Simulation summary

Task: estimate the r2SCAN with HSE06 band edges + a polaron self-interaction correction result for interstitial Li in HfZrO4 (space group P21) (an ordered alloy) (remark: the carriers may be the host's own; a lower state may be missing; such peaks were too low in GaN).
Answer: emission peak if radiative (hole capture at charge 0) 3.95 eV